First-principles data

Calculations on KNiO₂ in I4̄2d, #122 with r²SCAN+U yield a magnetization M of 0.00 μB/atom.
With r²SCAN+rVV10, we obtain for alpha-beryllium iodide in Ibam, #72 a magnetization M of 0.00 μB/atom.
Calculations on ordered Cd₀.₅Zn₀.₅Te in R3m, #160 with rev-vdW-DF2 yield a magnetization M of 0.00 μB/atom.
Calculations on CaRuAl₂ in Cmcm, #63 with r2SCAN yield a magnetization M of 0.00 μB/atom.